crystal, case, method, Hirshfeld charge on the Ru in the first product [e], F-H distance (new bond in the second product) [Å], F-H Mayer bond order (new bond in the second product), Hirshfeld charge on the F in the second product [e]
the gas-phase abstraction Ru(EtCp)(dmpd) + F → Ru(cyclo[C(CH2CH2)CHCHCHCH])(dmpd) + HF, "dmpd: 2,4-dimethylpentadienyl", ωB97X-D3(BJ), 0.38, 0.93, 0.97, -0.22
gas-phase abstraction Ru(EtCp)2 + F → Ru(cyclo[C(CH2CH2)CHCHCHCH])(EtCp) + HF, -, ωB97X-D3(BJ), 0.29, 0.93, 0.97, -0.22